Calculated properties

- gaseous Ta(NtBu)H3, name: (tert-butylimido)trihydridotantalum: binary-encounter-Bethe (BEB) theory on Hartree-Fock orbitals with an ωB97M-V threshold (remark: not checked against measurements; Hartree-Fock's electronic state may differ from DFT's) maximum total ionisation cross section by electron impact 18.5 Å², electron energy at the ionization cross section maximum 72 eV
- gaseous GeH3Et, name: ethylgermane: binary-encounter-Bethe (BEB) theory on Hartree-Fock orbitals with an ωB97M-V threshold (remark: not checked against measurements) maximum total ionisation cross section by electron impact 10.1 Å², electron energy at the ionization cross section maximum 68 eV
- gaseous O3, name: ozone: binary-encounter-Bethe (BEB) theory on Hartree-Fock orbitals with an ωB97M-V threshold (remark: its ionization threshold is unsure; spin-contaminated) maximum total ionisation cross section by electron impact 3.82 Å²
- gaseous SiMe2(nBu), name: butyldimethylsilicon: binary-encounter-Bethe (BEB) theory on Hartree-Fock orbitals with an ωB97M-V threshold (remark: not checked against measurements) maximum total ionisation cross section by electron impact 20.1 Å², electron energy at the ionization cross section maximum 70 eV
- gaseous PMe2(OtBu), name: (tert-butoxy)dimethylphosphine: binary-encounter-Bethe (BEB) theory on Hartree-Fock orbitals with an ωB97M-V threshold (remark: not checked against measurements) maximum total ionisation cross section by electron impact 21.0 Å², electron energy at the ionization cross section maximum 76 eV
- gaseous MgCl(OSiMe3), name: chloro(trimethylsiloxo)magnesium: binary-encounter-Bethe (BEB) theory on Hartree-Fock orbitals with an ωB97M-V threshold (remark: not checked against measurements) maximum total ionisation cross section by electron impact 19.0 Å², electron energy at the ionization cross section maximum 71 eV
- gaseous SH(OEt), name: ethoxohydridosulfur: binary-encounter-Bethe (BEB) theory on Hartree-Fock orbitals with an ωB97M-V threshold (remark: not checked against measurements) maximum total ionisation cross section by electron impact 10.4 Å², electron energy at the ionization cross section maximum 77 eV
- gaseous MnCl2, name: manganese dichloride: binary-encounter-Bethe (BEB) theory on Hartree-Fock orbitals with an ωB97M-V threshold (remark: not checked against measurements; its ionization threshold is unsure; Hartree-Fock's electronic state may differ from DFT's) maximum total ionisation cross section by electron impact 9.40 Å², electron energy at the ionization cross section maximum 72 eV
- gaseous nPrOH, name: 1-propanol: binary-encounter-Bethe (BEB) theory on Hartree-Fock orbitals with an ωB97M-V threshold maximum total ionisation cross section by electron impact 9.84 Å²
- gaseous ReCl5, name: rhenium pentachloride: binary-encounter-Bethe (BEB) theory on Hartree-Fock orbitals with an ωB97M-V threshold (remark: not checked against measurements; its ionization threshold is unsure; Hartree-Fock's electronic state may differ from DFT's) maximum total ionisation cross section by electron impact 18.8 Å², electron energy at the ionization cross section maximum 74 eV
- gaseous RhBr(CO), name: bromo(carbonyl)rhodium: binary-encounter-Bethe (BEB) theory on Hartree-Fock orbitals with an ωB97M-V threshold (remark: not checked against measurements; Hartree-Fock's electronic state may differ from DFT's) maximum total ionisation cross section by electron impact 11.9 Å², electron energy at the ionization cross section maximum 72 eV
- gaseous HfCl(NH2)3, name: triamidochlorohafnium: binary-encounter-Bethe (BEB) theory on Hartree-Fock orbitals with an ωB97M-V threshold (remark: not checked against measurements; Hartree-Fock's electronic state may differ from DFT's) maximum total ionisation cross section by electron impact 14.8 Å², electron energy at the ionization cross section maximum 76 eV
- gaseous GeH2(iPr), name: dihydrido(isopropyl)germanium: binary-encounter-Bethe (BEB) theory on Hartree-Fock orbitals with an ωB97M-V threshold (remark: not checked against measurements) maximum total ionisation cross section by electron impact 12.5 Å², electron energy at the ionization cross section maximum 67 eV
- gaseous TiCl3(NCO), name: trichloro(isocyanato)titanium: binary-encounter-Bethe (BEB) theory on Hartree-Fock orbitals with an ωB97M-V threshold (remark: not checked against measurements; Hartree-Fock's electronic state may differ from DFT's) maximum total ionisation cross section by electron impact 15.3 Å², electron energy at the ionization cross section maximum 80 eV
- gaseous NbCl5(NH3), name: amminepentachloroniobium: binary-encounter-Bethe (BEB) theory on Hartree-Fock orbitals with an ωB97M-V threshold (remark: not checked against measurements; Hartree-Fock's electronic state may differ from DFT's) maximum total ionisation cross section by electron impact 21.4 Å², electron energy at the ionization cross section maximum 74 eV
- gaseous isoprene, name: 2-methyl-1,3-butadiene: binary-encounter-Bethe (BEB) theory on Hartree-Fock orbitals with an ωB97M-V threshold maximum total ionisation cross section by electron impact 12.1 Å²
- gaseous IrH2Cl, name: chlorodihydridoiridium: binary-encounter-Bethe (BEB) theory on Hartree-Fock orbitals with an ωB97M-V threshold (remark: not checked against measurements; Hartree-Fock's electronic state may differ from DFT's) maximum total ionisation cross section by electron impact 10.4 Å², electron energy at the ionization cross section maximum 70 eV
- gaseous Mo(NtBu)2(OH), name: bis(tert-butylimido)(hydroxo)molybdenum: binary-encounter-Bethe (BEB) theory on Hartree-Fock orbitals with an ωB97M-V threshold (remark: not checked against measurements; Hartree-Fock's electronic state may differ from DFT's) maximum total ionisation cross section by electron impact 30.3 Å², electron energy at the ionization cross section maximum 78 eV
- gaseous AlH2(OH2), name: aquadihydridoaluminium: binary-encounter-Bethe (BEB) theory on Hartree-Fock orbitals with an ωB97M-V threshold (remark: not checked against measurements) maximum total ionisation cross section by electron impact 7.07 Å², electron energy at the ionization cross section maximum 56 eV
- gaseous NbF2Cl2, name: dichlorodifluoroniobium: binary-encounter-Bethe (BEB) theory on Hartree-Fock orbitals with an ωB97M-V threshold (remark: not checked against measurements; Hartree-Fock's electronic state may differ from DFT's) maximum total ionisation cross section by electron impact 11.2 Å², electron energy at the ionization cross section maximum 86 eV
- gaseous SiH(NSi2H6), name: (disilylamido)hydridosilicon: binary-encounter-Bethe (BEB) theory on Hartree-Fock orbitals with an ωB97M-V threshold (remark: not checked against measurements) maximum total ionisation cross section by electron impact 13.6 Å², electron energy at the ionization cross section maximum 62 eV
- gaseous CoCl(CO)2, name: dicarbonylchlorocobalt: binary-encounter-Bethe (BEB) theory on Hartree-Fock orbitals with an ωB97M-V threshold (remark: not checked against measurements; Hartree-Fock's electronic state may differ from DFT's) maximum total ionisation cross section by electron impact 10.6 Å², electron energy at the ionization cross section maximum 92 eV
- gaseous HfF4(AsH3), name: (arsine)tetrafluorohafnium: binary-encounter-Bethe (BEB) theory on Hartree-Fock orbitals with an ωB97M-V threshold (remark: not checked against measurements; Hartree-Fock's electronic state may differ from DFT's) maximum total ionisation cross section by electron impact 11.0 Å², electron energy at the ionization cross section maximum 98 eV
- gaseous MoCl5(SMe2), name: pentachloro(dimethyl sulfide)molybdenum: binary-encounter-Bethe (BEB) theory on Hartree-Fock orbitals with an ωB97M-V threshold (remark: not checked against measurements; its ionization threshold is unsure; Hartree-Fock's electronic state may differ from DFT's) maximum total ionisation cross section by electron impact 28.1 Å², electron energy at the ionization cross section maximum 72 eV
- gaseous MnOF2, name: difluorooxomanganese: binary-encounter-Bethe (BEB) theory on Hartree-Fock orbitals with an ωB97M-V threshold (remark: not checked against measurements; its ionization threshold is unsure; Hartree-Fock's electronic state may differ from DFT's) maximum total ionisation cross section by electron impact 5.69 Å², electron energy at the ionization cross section maximum 124 eV
- gaseous Ni(MeCp)(allyl), name: (allyl)(methylcyclopentadienyl)nickel: binary-encounter-Bethe (BEB) theory on Hartree-Fock orbitals with an ωB97M-V threshold (remark: not checked against measurements; its ionization threshold is unsure; Hartree-Fock's electronic state may differ from DFT's) maximum total ionisation cross section by electron impact 22.2 Å², electron energy at the ionization cross section maximum 84 eV
- gaseous Si(OMe)3, name: trimethoxosilicon: binary-encounter-Bethe (BEB) theory on Hartree-Fock orbitals with an ωB97M-V threshold (remark: not checked against measurements) maximum total ionisation cross section by electron impact 15.2 Å², electron energy at the ionization cross section maximum 84 eV
- gaseous SnCl(OEt), name: chloro(ethoxo)tin: binary-encounter-Bethe (BEB) theory on Hartree-Fock orbitals with an ωB97M-V threshold (remark: not checked against measurements) maximum total ionisation cross section by electron impact 13.7 Å², electron energy at the ionization cross section maximum 72 eV
- gaseous MnMe(CO)2, name: dicarbonyl(methyl)manganese: binary-encounter-Bethe (BEB) theory on Hartree-Fock orbitals with an ωB97M-V threshold (remark: not checked against measurements; Hartree-Fock's electronic state may differ from DFT's) maximum total ionisation cross section by electron impact 11.4 Å², electron energy at the ionization cross section maximum 87 eV
- gaseous CF2Br2, name: dibromodifluoromethane: binary-encounter-Bethe (BEB) theory on Hartree-Fock orbitals with an ωB97M-V threshold (remark: not checked against measurements) maximum total ionisation cross section by electron impact 10.3 Å², electron energy at the ionization cross section maximum 80 eV
- gaseous Ru(CO)3, name: tricarbonylruthenium: binary-encounter-Bethe (BEB) theory on Hartree-Fock orbitals with an ωB97M-V threshold (remark: not checked against measurements; Hartree-Fock's electronic state may differ from DFT's) maximum total ionisation cross section by electron impact 13.4 Å², electron energy at the ionization cross section maximum 90 eV
- gaseous PH2F, name: fluorophosphine: binary-encounter-Bethe (BEB) theory on Hartree-Fock orbitals with an ωB97M-V threshold (remark: not checked against measurements) maximum total ionisation cross section by electron impact 4.77 Å², electron energy at the ionization cross section maximum 80 eV